{"compound": "Al1 Cl6 Co1", "system": "V(Al)[0] in a sheet, cell size N_atoms = 32", "method": "r²SCAN", "remark": "doubtful: the run may have ended in a false, metastable or unconverged electronic or spin state", "ionisation energy [eV]": 7.51}
{"compound": "cadmium sulphide", "space_group": "P4₂/mnm", "system": "(101) facet, t_film = 10.7 Å", "method": "r²SCAN", "ionisation energy [eV]": 6.26, "experimental value": "CdS (P63mc): ionisation energy = 7.21 eV"}
{"compound": "Br6 In1 Sn1 Y1", "space_group": "P312", "system": "(112̄0) facet, t_film = 3.7 Å", "method": "r²SCAN", "ionisation energy [eV]": 6.59}
{"compound": "strontium tellurate", "space_group": "P2/c", "system": "(010) facet, t_film = 12.1 Å", "method": "r²SCAN", "ionisation energy [eV]": 5.81}
{"compound": "Hf1 La1 O6 Sb1", "space_group": "P312", "system": "(112̄0) facet, t_film = 10.8 Å", "method": "HSE06", "ionisation energy [eV]": 7.85}
{"compound": "ordered MoS₀.₅Te₁.₅", "space_group": "C2/m", "system": "ultrathin sheet, 4 layers thick", "method": "HISS+SOC", "ionisation energy [eV]": 4.78}
{"compound": "ordered MgS₀.₂Se₀.₈", "space_group": "Immm", "system": "(010) facet, t_film = 8.1 Å", "method": "sX-LDA", "ionisation energy [eV]": 5.83}
{"compound": "Ba1 La1 N1 O1", "space_group": "Pca2₁", "system": "(100) facet, t_film = 11.1 Å", "method": "optB88-vdW", "ionisation energy [eV]": 1.69}
{"compound": "CdI2", "space_group": "P-3m1", "system": "sheet, 4 layers", "method": "HSE03", "ionisation energy [eV]": 6.87}
{"compound": "Mg2 S1 Se2 Zn1", "space_group": "Cmc2₁", "system": "(100) facet, t_film = 18.5 Å", "method": "LDA", "ionisation energy [eV]": 6.18}
{"compound": "CaAgAsO4", "space_group": "I-4", "system": "(100) surface, 5.6 Å film", "method": "vdW-DF2", "ionisation energy [eV]": 6.58}
{"compound": "Cr1 Sb1 Se1", "space_group": "P2₁3", "system": "(001) facet, t_film = 9.4 Å", "method": "GGA-PBEsol", "ionisation energy [eV]": 4.78}
{"compound": "Hf2Se3Te", "space_group": "Pm", "system": "sheet, 2 layers", "method": "r2SCAN+D3(BJ)", "remark": "doubtful", "ionisation energy [eV]": 5.22}
{"compound": "BaCaSn", "space_group": "Pnma", "system": "(010) surface, 7.9 Å film", "method": "HSE06", "ionisation energy [eV]": 3.26}
{"compound": "ordered BiSbSe₁.₅Te₁.₅", "system": "ultrathin sheet", "method": "GGA-PBEsol", "ionisation energy [eV]": 5.34}
{"compound": "4H-silver(I) iodide", "system": "ultrathin sheet, 4 layers thick", "method": "optPBE-vdW", "remark": "doubtful", "ionisation energy [eV]": 5.85}
{"compound": "MgGa2Te4", "space_group": "I-42m", "system": "(101) surface, 21.4 Å film", "method": "r2SCAN+rVV10", "ionisation energy [eV]": 5.61}
{"compound": "scandium(III) telluride", "space_group": "Immm", "system": "(010) facet, t_film = 11.5 Å", "method": "BEEF-vdW", "ionisation energy [eV]": 5.37}
{"compound": "Al1 Ga1 S1 Se2", "space_group": "Cc", "system": "(010) facet, t_film = 17.2 Å", "method": "PBEsol+D3(BJ)", "ionisation energy [eV]": 5.73}
{"compound": "B1 In1 N2", "space_group": "I4̄2d", "system": "(110) facet, t_film = 4.8 Å", "method": "r²SCAN", "ionisation energy [eV]": 4.73}
{"compound": "As2 Ga2 In1 Sb1", "space_group": "Imm2", "system": "(100) facet, t_film = 4.2 Å", "method": "PBEsol+D3", "ionisation energy [eV]": 4.95}
{"compound": "Br5 Cs2 Ni1", "space_group": "I4mm", "system": "(100) facet, t_film = 11.3 Å", "method": "r²SCAN", "ionisation energy [eV]": 6.25}
{"compound": "Br1 F6 Hg1 P1", "space_group": "P1", "system": "ultrathin sheet, 2 layers thick", "method": "HSE12+SOC", "remark": "doubtful", "ionisation energy [eV]": 11.28}
{"compound": "alpha-LiNbWO₆", "system": "(100) facet, t_film = 4.7 Å", "method": "optPBE-vdW", "ionisation energy [eV]": 7.97}
{"compound": "Cl6 Cs2 K1 Rh1", "space_group": "Fm3̄m", "system": "(110) facet, t_film = 11.2 Å", "method": "HISS+SOC", "ionisation energy [eV]": 7.34}
{"compound": "TlCuZrSe3", "space_group": "Cmcm", "system": "(110) surface, 7.4 Å film", "method": "HSE06", "ionisation energy [eV]": 5.65}
{"compound": "scheelite-type CaMoO4", "space_group": "I41/a", "system": "(101) surface, 4.7 Å film", "method": "r²SCAN", "ionisation energy [eV]": 7.52}
{"compound": "ordered BiSbS₁.₅Se₁.₅", "system": "ultrathin sheet", "method": "HSE06", "remark": "doubtful", "ionisation energy [eV]": 5.88}
{"compound": "Ag1 Lu1 Te2", "space_group": "P3̄m1", "system": "(112̄0) facet, t_film = 10.6 Å", "method": "r2SCAN+SOC", "ionisation energy [eV]": 5.23}
{"compound": "α-cristobalite beryllium fluoride", "space_group": "P4₁2₁2", "system": "(001) facet, t_film = 5.0 Å", "method": "GGA-PBEsol", "ionisation energy [eV]": 9.36}
{"compound": "TiSnS3Se", "system": "neutral Sn-on-Ti antisite (next to 4 S and 2 Se) in a sheet, 36-atom cell", "method": "GAM", "remark": "doubtful", "ionisation energy [eV]": 6.07}
{"compound": "Mg1 Pb2 Se3", "space_group": "P3̄m1", "system": "(101̄0) facet, t_film = 10.8 Å", "method": "HSE06", "ionisation energy [eV]": 4.77}